Calculated properties

compound & space group & system & method & remark & result \\
\hline
dissociative electron attachment to gas-phase CoFCl yielding CoCl⁻ + F & - & - & PBE0-D3(BJ)//ωB97X-D3(BJ) & not checked against measurements & thermochemical reaction threshold ΔE(0 K) 3.56 eV \\
amorphous Ga-Zn-O with Ga:Zn = 1:2 & - & Ga atom (bonded to 4 O at 1.78 to 1.88 Å), defect-free, melt-quenched sample 2 & LAK on r²SCAN geometries & such values missed their lab check; a learned potential made the glass & ⁷¹Ga QCC (C_Q) 26.5 MHz \\
low-density non-crystalline InGaZnO4 (mass density 5.24 g/cm³) & - & Ga atom (bonded to 4 O; 2.43 Å from the defect) at interstitial H (charge -1; as a hydroxyl; nearest metals Ga at 2.4 Å, Zn at 2.5 Å, Zn at 2.5 Å, In at 2.6 Å and In at 3.1 Å) & r2SCAN & not checked against measurements; a learned potential made the glass; metals trap two of the electrons, and in HSE06 such forms are almost never as stable as charge +1; includes a lasting rearrangement of the glass; without the cell's charged background, about 0.2 eV higher per unit of positive charge; with the core hole its sign may differ & Ga 1s binding energy shift in the initial-state approximation, relative to the Ga mean in the pristine film -0.07 eV; Ga 1s binding energy shift in the initial-state approximation, relative to the same atom without the defect -0.15 eV \\
gas-phase dissociative ionization e⁻ + GaMe2(NEtMe) → GaMe2 + NEtMe⁺ (rearranged) + 2 e⁻ & - & - & B2GP-PLYP-D3(BJ)//ωB97X-D3(BJ) & not checked against measurements & thermochemical reaction threshold ΔE(0 K) 8.63 eV \\
amorphous In-Ga-O with In:Ga = 1:2 & - & O atom (bonded to 1 In and 2 Ga; 3.91 Å from the defect) at an O vacancy holding two H (charge +2; as one H on metal and a hydroxyl; the missing O was bonded to 4 Ga; nearest metals Ga at 1.8 Å, Ga at 2.0 Å, Ga at 2.2 Å, Ga at 2.2 Å and Ga at 3.3 Å) & LAK on r²SCAN geometries & such values missed their lab check; a learned potential made the glass & ¹⁷O NMR quadrupolar coupling parameter C_Q 4.65 MHz \\
the gas-phase dissociative ionization e⁻ + Hacnac → CH3NHC(CH3)CHCO + CH3⁺ + 2 e⁻ & - & parent molecule: 4-methylamino-3-penten-2-one & r²SCAN-D4//ωB97X-D3(BJ) & - & thermochemical reaction threshold ΔE(0 K) 13.54 eV \\
cuprite (cuprous oxide) & - & bismuth-for-copper substitution & r2SCAN & - & nearest-neighbor Bi-O distance (charge state -1) 2.37 Å; off-center displacement of Bi (charge state -1) 0.49 Å \\
neutral K atom interacting with a neutral Zr atom in vacuum & - & ΔE = E_pair − ΣE_atom, lowest electronic state identified & scalar-relativistic ωB97M-V & not checked against measurements & interaction energy at a separation of 0.6 Å 803.7 eV; interaction energy at a separation of 0.7 Å 500.5 eV; interaction energy at a separation of 0.8 Å 319.5 eV; interaction energy at a separation of 0.9 Å 205.0 eV; interaction energy at a separation of 1 Å 134.4 eV; interaction energy at a separation of 1.1 Å 90.54 eV \\
gas-phase dissociative electron attachment e⁻ + InMe3(NH3) → InMe2(NH3) + CH3⁻ & - & - & PBE0-D3(BJ)//ωB97X-D3(BJ) & not checked against measurements & thermochemical reaction threshold ΔE(0 K) 2.79 eV \\
NiSi2 (nickel disilicide) & Fm-3m, #225 & free-standing 1.21 nm diameter [100] nanowire, wire stoichiometry Ni16Si32, 48 atoms in the 1D unit cell, temperature 300 K, axial current flow & r2SCAN & not checked against measurements; very sensitive to the Fermi level & G_ball 5.72 G₀; ballistic Landauer conductance per cross-sectional area G/A 0.382 ×10¹⁵ S/m²; specific ballistic conductance (G/A) divided by its bulk value 0.732; conductivity normalised by its bulk value at the same constant τ 0.493 \\
vacuum-separated Hf0.5Zr0.5O2 (101) slab containing 5 cation planes and constructed from the tetragonal structure (space group P42/nmc) & - & 3.6 x 3.6 x 5.2 Å reference cell for hkl, interleaved Hf and Zr planes, top and bottom surfaces each with 6 H2O adsorbed per 45 Å² cell & one-shot HSE06 on r²SCAN+rVV10 orbitals and geometries & not checked against measurements; some molecules are loosely bound and turn easily; sensitive to the arrangement of H; the k-mesh can miss a band edge & E_vac − E_VBM at the surface with the higher E_vac 6.55 eV; ionization potential (IP) at the face with the lower vacuum level 6.48 eV; electron affinity referenced to the higher of the slab's two vacuum levels 0.87 eV; depth of the conduction band minimum below the lower of the two surface vacuum levels 0.81 eV; calculated bandgap energy (counting any surface states) 5.67 eV \\
clean (010)-oriented NiSi surface (Pnma convention, b shorter than a and c) & - & C atom (bonded to 3 H and S) of intact adsorbed MeSH, surface coverage 0.89 nm⁻² & RPBE ΔSCF on r²SCAN+rVV10 geometries & not checked against measurements; the thin slab distorts; the surface is metastable, as it has a lower form; at best metastable, as a reacted form is lower & core-level C 1s binding-energy shift (relative to C bonded to 3 H and S in gaseous MeSH, after adding the adsorbate-free surface's work function) -1.58 eV \\